Calculations on the dilute limit of As doping in ScSbSe (P4/nmm) with r²SCAN (remark: it replaces Se) yield a solution energy at the solubility limit of -0.16 eV and a solute-induced volume change of -0.7 Å³ per solute atom.